At the RPBE level, Ga at a Σ = 13 (431)[1̄11] symmetric tilt GB in body-centred cubic Mo (Γ = 1/1.01 atoms/nm²) (remark: the same calculation in r2SCAN missed its lab check) shows a ΔE_seg for the most stable segregation site, bulk Mo substitutional reference (negative = attractive) of -0.37 eV.